Simulation summary

| Compound | Symmetry | Case | Functional | Remark | E_form [eV] |
|---|---|---|---|---|---|
| TiRhPdGa | I-4m2 | neutral Ga vacancy, 32-atom cell, from the pure elements | AM05 | doubtful: it includes the strain energy of another functional's geometry | 2.57 |